Computed values

* monoclinic HfO₂ [No. 14], C–La defect pair (CO–LaHf), charge -1, on the O site with 4 Hf at 2.14 to 2.25 Å, atom: C with 1 O at 1.58 Å, 3 Hf at 2.09 to 2.34 Å and 1 La at 2.45 Å, part of the defect: PBEsol ΔSCF on r2SCAN geometries (remark: such values missed their lab check) core-level C 1s binding-energy shift (relative to interstitial C at charge +4) -9.06 eV
* α-cristobalite SiO₂(101), Si–H coverage 4.9 nm⁻², one impact of a neutral 25 eV Ar atom, incident along the normal, on a line that passes 0.66 Å from H 0.8 Å above the top and 1.16 Å from Si 0.5 Å below the top, slab at 0 K, depths below the host's highest atom, negative above it: r2SCAN molecular dynamics (remark: one trajectory, not a mean) distance from the projectile to its nearest atom (at 1.2 fs) 2.96 Å, distance from the projectile to its nearest atom (at 7.1 fs) 2.34 Å, distance from the projectile to its nearest atom (at 13 fs) 1.81 Å, distance from the projectile to its nearest atom (at 19 fs) 1.47 Å, distance from the projectile to its nearest atom (at 26.1 fs) 2.09 Å, distance from the projectile to its nearest atom (at 33.5 fs) 2.05 Å